Computed values

HSE06 hybrid DFT gives N replacing one Si atom near the interface of the Si<sub>2</sub>N<sub>2</sub>O/Si(001) stack after H addition (Si side of interface 1, d = 3.9 Å) (remark: one site in one model; an unsure charge correction; this method missed its lab check) a thermodynamic charge-state transition energy (+2/+1) from the top of the silicon valence band of 0.15 eV.

TASK predicts that V_Si near the interface of Hf<sub>0.5</sub>Zr<sub>0.5</sub>O<sub>2</sub>-capped SiO<sub>2</sub> on Si(001) (on the Si side, 1.7 Å from interface 1 (SiO<sub>2</sub> on the top (001) face of Si), site with 4 Si nearest neighbors) (remark: one site in one model; one charge is only metastable; the defect moves or rebonds away from this site; includes a wider rearrangement of the stack; the same calculation in HSE06 missed its lab check) has a thermodynamic charge-state transition energy (+2/0) from the top of the silicon valence band of -0.43 eV.

HISS predicts that interstitial H near the interfaces of HfO<sub>2</sub> on an interfacial SiO<sub>2</sub> layer on Si(110) (1.8 Å into the amorphous SiO2 from interface 1, the upper (110) face of Si against SiO2, bonded to 1 O at charge +1, bonded to 1 Hf + 1 Si at charge -1) (remark: one site in one model; a metastable level in HSE06; the H stays a proton, with its electrons on the stack's own atoms; its depth differs with its charge; the same calculation in HSE06 missed its lab check) has a thermodynamic charge-state transition energy (0/-1) from the top of the silicon valence band of 0.29 eV.

TASK gives a Si vacancy with added H near the interface of Si<sub>4</sub>O<sub>5</sub>N<sub>2</sub> on Si(001) (Si side of interface 1, d = 3.4 Å) (remark: one site in one model; the same calculation in HSE06 missed its lab check) a thermodynamic charge-state transition energy (0/-1) from the top of the silicon valence band of 0.56 eV.